Calculations on Ba7Mn6O19 (C2/m) with r²SCAN (on a learned potential's structures, which DFT didn't relax again where its forces were small, with any size correction from that potential's own relaxations) yield a diffusion barrier of oxygen vacancies along the easiest route of 1.01 eV.

Calculations on NaGdCu6O8 (Pm-3) with r²SCAN+U (on a learned potential's structures, which DFT didn't relax again where its forces were small, with any size correction from that potential's own relaxations) (remark: here with no correction for the supercell's size) yield a diffusion barrier of oxygen vacancies along the easiest route of 0.74 eV.

Calculations on InRuO4 (P21/c) with r²SCAN (on a learned potential's structures, which DFT didn't relax again where its forces were small, with any size correction from that potential's own relaxations) (remark: here with no correction for the supercell's size) yield a diffusion barrier of oxygen vacancies along the easiest route of 0.74 eV.

With r²SCAN (on a learned potential's structures, which DFT didn't relax again where its forces were small, with any size correction from that potential's own relaxations), we obtain for Ba3Hf2O7 (I4/mmm) a diffusion barrier of oxygen vacancies along the easiest route of 0.81 eV.

With r²SCAN (on a learned potential's structures, which DFT didn't relax again where its forces were small, with any size correction from that potential's own relaxations), we obtain for CaSnO3 (Pnma) a diffusion barrier of oxygen vacancies along the easiest route of 0.77 eV.

Calculations on Sc2In4O9 (P-3c1) with r²SCAN (on a learned potential's structures, which DFT didn't relax again where its forces were small, with any size correction from that potential's own relaxations) yield a diffusion barrier of oxygen vacancies along the easiest route of 0.84 eV.

With r²SCAN (on a learned potential's structures, which DFT didn't relax again where its forces were small, with any size correction from that potential's own relaxations), we obtain for Tm4Zr3O12 (P-1) (ion: O, by: vacancy, directions: 1) a diffusion barrier of oxygen vacancies along the easiest route of 0.72 eV.

With r²SCAN (on a learned potential's structures, which DFT didn't relax again where its forces were small, with any size correction from that potential's own relaxations), we obtain for BaNb2O6 (Pbam) (remark: here with no correction for the supercell's size) a diffusion barrier of oxygen vacancies along the easiest route of 0.50 eV.

Calculations on ZnV2O4 (I41/a) with r²SCAN+U (on a learned potential's structures, which DFT didn't relax again where its forces were small, with any size correction from that potential's own relaxations) (remark: here with no correction for the supercell's size) yield a diffusion barrier of oxygen vacancies along the easiest route of 1.20 eV.

With r²SCAN (on a learned potential's structures, which DFT didn't relax again where its forces were small, with any size correction from that potential's own relaxations), we obtain for perovskite GdCrO3 (remark: here with no correction for the supercell's size) a diffusion barrier of oxygen vacancies along the easiest route of 0.95 eV.

Calculations on SrZnO2 (Pnma) with r²SCAN (on a learned potential's structures, which DFT didn't relax again where its forces were small, with any size correction from that potential's own relaxations) yield a diffusion barrier of oxygen vacancies along the easiest route of 0.93 eV.

With r²SCAN (on a learned potential's structures, which DFT didn't relax again where its forces were small, with any size correction from that potential's own relaxations), we obtain for CaTaO2N (Pna21) (ion: O, by: vacancy, directions: 1) (remark: here with no correction for the supercell's size) a diffusion barrier of oxygen vacancies along the easiest route of 0.90 eV.

With r²SCAN (on a learned potential's structures, which DFT didn't relax again where its forces were small, with any size correction from that potential's own relaxations), we obtain for NaNbO3 (Pna21) (remark: here with no correction for the supercell's size) a diffusion barrier of oxygen vacancies along the easiest route of 0.40 eV.

Calculations on BiInO4 (P2/c) (ion: O, by: vacancy, directions: 1) with r²SCAN (on a learned potential's structures, which DFT didn't relax again where its forces were small, with any size correction from that potential's own relaxations) yield a diffusion barrier of oxygen vacancies along the easiest route of 0.99 eV.

With r²SCAN (on a learned potential's structures, which DFT didn't relax again where its forces were small, with any size correction from that potential's own relaxations), we obtain for Ga4SnO7 (Pmn21) a diffusion barrier of oxygen vacancies along the easiest route of 1.04 eV.

With r²SCAN (on a learned potential's structures, which DFT didn't relax again where its forces were small, with any size correction from that potential's own relaxations), we obtain for Ta3O6N (Cm) (remark: here with no correction for the supercell's size) a diffusion barrier of oxygen vacancies along the easiest route of 0.94 eV.